compound  symmetry  system  functional  remark  result
orthorhombic ordered Hf0.5Zr0.5O2  Cmmm  arsenic interstitial, using elemental reference phases for the atomic chemical potentials  r²SCAN with HSE06 band edges  a lower state may be missing; the guest may have taken a host atom's site; not checked against measurements  formation energy with the Fermi level at midgap 3.44 eV; energetically most favorable charge state, Fermi level halfway between VBM and CBM 3 e
zinc blende GaSb  F-43m  cobalt substituting for gallium, using elemental reference phases for the atomic chemical potentials  r²SCAN+rVV10 with HSE06 band edges  an unsure finite-size correction; not checked against measurements  formation energy with the Fermi level at midgap 1.26 eV; energetically most favorable charge state, Fermi level halfway between VBM and CBM -1 e
w-InN  -  sodium substituting for indium, using elemental reference phases for the atomic chemical potentials  HSE06 hybrid DFT  an unsure finite-size correction; not checked against measurements  formation energy with the Fermi level at midgap 3.92 eV; energetically most favorable charge state, Fermi level halfway between VBM and CBM 0.00 e; defect formation energy at the valence band maximum (q = 0) 3.92 eV; defect formation energy at the valence band maximum (q = -1) 4.48 eV
B-Ta2O5  -  zirconium substituting for tantalum, using elemental reference phases for the atomic chemical potentials  rev-vdW-DF2 with HSE06 band edges  not checked against measurements  formation energy with the Fermi level at midgap -0.28 eV; energetically most favorable charge state, Fermi level halfway between VBM and CBM -1 e
tetragonal PbTiO3  P4mm  copper substituting for lead, using elemental reference phases for the atomic chemical potentials  rev-vdW-DF2 with HSE06 band edges  not checked against measurements  formation energy with the Fermi level at midgap 2.07 eV; energetically most favorable charge state, Fermi level halfway between VBM and CBM 0.00 e
Si2ON2  Cmc21  Cl on N's site, with the pure elements as reservoirs  HSE06 hybrid DFT  not checked against measurements  formation energy with the Fermi level at midgap 5.50 eV; energetically most favorable charge state, Fermi level halfway between VBM and CBM 0.00 e; defect formation energy at the valence band maximum (q = +2) -0.05 eV; defect formation energy at the valence band maximum (q = 0) 5.50 eV; defect formation energy at the valence band maximum (q = -1) 9.68 eV; defect formation energy at the valence band maximum (q = -2) 14.13 eV
2H-WSe2  P63/mmc  iron interstitial, using elemental reference phases for the atomic chemical potentials  rev-vdW-DF2 with HSE06 band edges  a lower state may be missing; not checked against measurements  formation energy with the Fermi level at midgap 2.66 eV; energetically most favorable charge state, Fermi level halfway between VBM and CBM 1 e
trigonal YOF  -  tungsten substituting for yttrium, using elemental reference phases for the atomic chemical potentials  HSE06 hybrid DFT  a hybrid suits this metal reservoir poorly; not checked against measurements  formation energy with the Fermi level at midgap 6.87 eV; energetically most favorable charge state, Fermi level halfway between VBM and CBM 2 e; defect formation energy at the valence band maximum (q = +3) -2.57 eV; defect formation energy at the valence band maximum (q = +2) 0.24 eV; defect formation energy at the valence band maximum (q = +1) 3.74 eV; defect formation energy at the valence band maximum (q = -1) 13.88 eV
ferroelectric orthorhombic ZrO2  -  sulfur substituting for oxygen, site 4a, first shell 3 × Zr and 1 × O at 2.23 Å on average, μ_i = μ_i(elemental)  rev-vdW-DF2 with HSE06 band edges  not checked against measurements  formation energy with the Fermi level at midgap 4.80 eV; energetically most favorable charge state, Fermi level halfway between VBM and CBM 0.00 e
zinc blende AlAs  -  copper substituting for aluminum, using elemental reference phases for the atomic chemical potentials  r²SCAN with HSE06 band edges + a polaron self-interaction correction  not checked against measurements  formation energy with the Fermi level at midgap 2.31 eV; energetically most favorable charge state, Fermi level halfway between VBM and CBM -1 e
2H-MoS2  P63/mmc  hydrogen substituting for sulfur, using elemental reference phases for the atomic chemical potentials  rev-vdW-DF2 with HSE06 band edges  not checked against measurements  formation energy with the Fermi level at midgap 2.78 eV; energetically most favorable charge state, Fermi level halfway between VBM and CBM 0.00 e
quartz (SiO2)  P3221  copper substituting for silicon, using elemental reference phases for the atomic chemical potentials  HSE06 hybrid DFT  not checked against measurements  formation energy with the Fermi level at midgap 9.55 eV; energetically most favorable charge state, Fermi level halfway between VBM and CBM -1 e; defect formation energy at the valence band maximum (q = +1) 10.89 eV; defect formation energy at the valence band maximum (q = 0) 11.54 eV; defect formation energy at the valence band maximum (q = -1) 13.46 eV; defect formation energy at the valence band maximum (q = -2) 17.77 eV
monoclinic ordered In0.125Al0.875N  Cm  beryllium substituting for aluminum, at the 4b lattice site of an ordered alloy, with 4 nitrogen neighbours averaging 1.89 Å from the site, atoms exchanged with the pure elemental phases  r²SCAN with HSE06 band edges  not checked against measurements  formation energy with the Fermi level at midgap 2.21 eV; energetically most favorable charge state, Fermi level halfway between VBM and CBM -1 e
bixbyite In2O3  Ia-3  niobium substituting for indium, 24d site, coordinated by 6 O at 2.19 Å on average, elemental reservoirs  r²SCAN with HSE06 band edges  not checked against measurements  formation energy with the Fermi level at midgap -5.64 eV; energetically most favorable charge state, Fermi level halfway between VBM and CBM 2 e
cubic AlP  -  boron interstitial, using elemental reference phases for the atomic chemical potentials  r²SCAN with HSE06 band edges  a lower state may be missing; not checked against measurements  formation energy with the Fermi level at midgap 3.98 eV; energetically most favorable charge state, Fermi level halfway between VBM and CBM 1 e
Al7BN8  Cm  Hf on Al's site, an ordered alloy, on the 4b site with 4 N neighbours at a mean 1.90 Å, with the pure elements as reservoirs  r²SCAN with HSE06 band edges  a lower state may be missing; not checked against measurements  formation energy with the Fermi level at midgap 0.47 eV; energetically most favorable charge state, Fermi level halfway between VBM and CBM 1 e